Calculated properties

When zinc blende AlN with Be on 16.7% of the cation sites and Ge on 16.7% of the cation sites (stress-free, one quasi-random Al32Be8Ge8N48 cell) is calculated with HSE06 on r2SCAN+rVV10 geometries (remark: not checked against measurements), the E<sub>VBM</sub> − E<sub>VBM</sub>(wurtzite), aligned at the anions is -0.36 eV and the conduction band minimum relative to that of the wurtzite phase, anion-aligned is -0.60 eV.
When zinc blende GaN with Ca on 12.5% of the cation sites and Ge on 12.5% of the cation sites (stress-free, one quasi-random Ga36Ca6Ge6N48 cell) is calculated with HSE06 on r2SCAN+rVV10 geometries (remark: not checked against measurements), the E<sub>VBM</sub> − E<sub>VBM</sub>(wurtzite), aligned at the anions is -0.15 eV and the conduction band minimum relative to that of the wurtzite phase, anion-aligned is 0.00 eV.
When rock salt-type Al<sub>0.75</sub>Sc<sub>0.25</sub>N:Zn,Hf (4.17% Zn, 4.17% Hf, relative to all cations) (zero pressure, one Al<sub>32</sub>Sc<sub>12</sub>Hf<sub>2</sub>Zn<sub>2</sub>N<sub>48</sub> SQS) is calculated with HSE06 on r2SCAN+rVV10 geometries (remark: not checked against measurements), the E<sub>VBM</sub> − E<sub>VBM</sub>(wurtzite), aligned at the anions is 0.76 eV and the conduction band minimum relative to that of the wurtzite phase, anion-aligned is -0.62 eV.